Computed values

monoclinic Br8 K1 V2 [C2/m] by r²SCAN+U+rVV10 → volume 35 Å³ per atom